Simulation summary

Crystal; Space group; Case; Functional; Remark; Result
AgCd2AlS4; I-42m; (001) surface plane, outermost layer half a plane of Cd, subsurface 2 S, from the bulk band edges; hybrid DFT (HSE06); -; electron affinity χ 3.74 eV
rock-salt HfN; Fm-3m; dilute Zn solute; DFT (r2SCAN); it replaces Hf; "enthalpy of dissolution per solute atom at saturation 2.08 eV; solute misfit volume -1.8 Å³ per solute atom"
CdZn3Te4; P-43m; interstitial H, in the growth that favours it most; r2SCAN+rVV10 with HSE06 band edges; -; "E_f(q = +1, EF = E_VBM) 1.22 eV; E_f(q = -1, EF = E_VBM) 3.25 eV"
beta-LiAsSe2; -; interstitial hydrogen atom; hybrid DFT (HSE06); -; "E(+/-) - E_VBM 1.03 eV; E_CBM - E(+/-) 0.25 eV"
Cs2KMoF6; Fm-3m; (110) surface plane, outermost layer 2 F, subsurface Cs2KMoF2; r2SCAN+U; -; outward relaxation of surface F atoms relative to the slab center -0.23 Å
EuSi2; I41/amd; (101) surface, ending in Eu over Si; DFT (r2SCAN); -; E_surf 0.95 J/m²
Mn0.75Ga0.25Pd2; Pnma; random alloy; DFT (r2SCAN); -; "mixing energy 10.2 meV per atom; mixing enthalpy interaction parameter 0.164 eV per shared site; ρ_calc 10.17 g/cm³; excess volume relative to Vegard's law 0.0 %"
La3ONS2; C2/m; interstitial hydrogen atom, in the growth limit that most favours this defect; r2SCAN with HSE06 band edges; -; formation energy (EF = Eg/2) 0.03 eV
ordered Mg0.125Zn0.875O; P3m1; diffusion of interstitial oxygen, path: the easiest; r2SCAN on a learned potential's paths; -; activation barrier for hopping 1.20 eV
MnIn4SnS8; R3m; (02-21) surface plane, outermost layer S (out of 3 S), subsurface Mn; DFT (r2SCAN); -; electron work function 5.49 eV
Sr3Pt4Al4; I-43m; (211) surface plane, outermost layer 2 Al, subsurface SrPtAl; DFT (r2SCAN); -; electron work function 3.68 eV
Gd2RuO6; C2/c; -; DFT (r2SCAN); -; "energy above hull (E_hull) 15 meV per atom; E_coh 6.04 eV per atom; ρ_calc 7.18 g/cm³"
PuIr2Si2; P4/nmm; (101) surface, ending in half a plane of Pu over IrSi; DFT (r2SCAN); -; outward relaxation of surface Pu atoms relative to the slab center -0.28 Å
Hf3GeO8; I-42m; substitutional niobium on the hafnium site, 4d position, fractional coordinates 0, 0.5, 0.25; r2SCAN with HSE06 band edges; further charges may be stable; "unpaired-spin count for q = +1 0.00; unpaired-spin count for q = 0 1; unpaired-spin count for q = -1 2"
Mg3TeO6; R-3; oxygen self-interstitial, in the growth limit that most favours this defect; r2SCAN with HSE06 band edges; -; "E_f(q = +2, EF = E_VBM) 1.52 eV; E_f(q = +1, EF = E_VBM) 2.04 eV; E_f(q = 0, EF = E_VBM) 3.38 eV; E_f(q = -1, EF = E_VBM) 7.24 eV; E_f(q = -2, EF = E_VBM) 10.24 eV"
YPd2Si2; I4/mmm; (001) surface plane, outermost layer Si, subsurface 2 Pd; DFT (r2SCAN); -; electron work function 4.60 eV